Computed values

Q: What does DFT-r2SCAN give for P at the Σ5 (210)[001] symmetric tilt grain boundary in fcc Cu (substituting for Cu, 7.0 solute atoms per nm²) (remark: the solute changed the boundary's structure)?
A: The shortest phosphorus-copper distance is 2.30 angstrom, the Bader charge q_B of the P impurity is -0.69 e and the expansion normal to the boundary relative to the clean boundary is -0.04 angstrom.